According to GGA-PBEsol, a (11-20) slab of Bi2 La3 S1 (space group P-3m1) (slab thickness = 8.9 Å) has a surface energy γ of 0.90 J/m^2. According to HSE, Sb on the Al site in Ta<sub>2</sub>AlC MAX phase (space group P6<sub>3</sub>/mmc) (substituted fraction x = 1/8) has a density of states within about 0.4 eV of the Fermi energy of 0.304 states/eV per atom. According to r2SCAN+rVV10, Si on the Ga site (10-fold site) in Fe1 Ga3 Sc1 (space group Pm-3m) (substituted fraction x = 1/18) has a substitution energy of -0.18 eV. According to HSE, the (001) surface of Nb2Ru (space group I4/mmm) (9.6 Å film) has a density of states within about 0.2 eV of the Fermi energy of 1.213 states/eV per atom.